Simulation summary

HSE gives V2ZnN(11-20) in R-3m (thickness t = 5.7 Å) (remark: doubtful: it includes the strain energy of another functional's geometry) a γ_surf of 2.27 J/m^2. GGA-PBEsol predicts that a (100) slab of SmOBr (samarium oxybromide) in P4/nmm (thickness t = 5.8 Å) has a γ_surf of 0.82 J/m^2.